GeI4 adsorbed on α-cristobalite SiO2(101) with 4.9 single silanols per nm², coverage 0.61 per nm², intact by rev-vdW-DF2//r²SCAN+rVV10 (remark: the same calculation in r2SCAN+rVV10 missed its lab check) → E_slab+ads − E_slab − E_ads,free -0.57 eV
H₂S adsorbate on a fluorinated α-Al₂O₃(0001) slab, 15.3 bridging F atoms/nm², molecular adsorption, coverage 0.73 nm⁻² by r²SCAN+rVV10 (remark: not checked against measurements) → E_slab+ads − E_slab − E_ads,free -0.15 eV
H₂O adsorbed on the clean Ru(0001) surface, molecular adsorption, coverage 0.99 nm⁻² by r²SCAN+rVV10 (remark: this method missed its lab check) → E_slab+ads − E_slab − E_ads,free -0.74 eV
acetylacetone (enol) adsorbed on amorphous HfO2 with 6.7 F per nm², molecular adsorption, coverage 0.84 nm⁻² by rev-vdW-DF2//r²SCAN+rVV10 (remark: not checked against measurements; one small patch, and a learned potential made the glass; the surface is metastable, as it has a lower form) → E_slab+ads − E_slab − E_ads,free -1.43 eV
atomic H adsorbate on dimer-reconstructed Si(100)-(2×1) carrying one F per dimer atom, surface coverage 0.85 /nm² by HSE06-D3//r²SCAN+rVV10 (remark: not checked against measurements; a bond of the surface opens) → E_slab+ads − E_slab − E_ads,free -1.37 eV, adsorption energy with respect to 1/2 H₂(g) 0.89 eV
cyclo[CH2CH2CH2CH2CH2] adsorbed on Ni-terminated δ-Ni2Si(100) (axes b < a < c) by r²SCAN+rVV10//rev-vdW-DF2 (remark: the same calculation in rev-vdW-DF2 missed its lab check) → chemisorption or physisorption energy (negative if bound) -0.80 eV, formation energy w.r.t. CH₄(g) + H₂(g) 3.13 eV
CO on Mo(110) in the presence of 12.5 nm⁻² of preadsorbed CO, surface cell area 1.12 nm² by RPBE//rev-vdW-DF2 (remark: the same calculation in rev-vdW-DF2 missed its lab check on clean surfaces) → chemisorption or physisorption energy (negative if bound) 0.04 eV, coverage-induced change in adsorption energy from the clean surface (positive if weaker) 1.49 eV
MgCp2 adsorbed on β-Si3N4(0001) with 6.0 F and 6.0 NH per nm², molecular adsorption, coverage 0.67 nm⁻² by r²SCAN+rVV10 (remark: not checked against measurements) → E_slab+ads − E_slab − E_ads,free -0.53 eV
Al(C2H5)Cl2 adsorbed on Al/Sc-terminated Al3Sc(111) by optB88-vdW//rev-vdW-DF2 (remark: the same calculation in rev-vdW-DF2 missed its lab check) → chemisorption or physisorption energy (negative if bound) -1.86 eV, energy of formation from Al(s), CH₄(g), HCl(g) and H₂(g) -2.86 eV
PH₃ adsorbed on the clean Ir(111) surface, molecular adsorption, coverage 0.98 nm⁻² by r²SCAN+rVV10 (remark: this method missed its lab check; at best metastable, as a reacted form is lower in r2SCAN+rVV10) → E_slab+ads − E_slab − E_ads,free -2.10 eV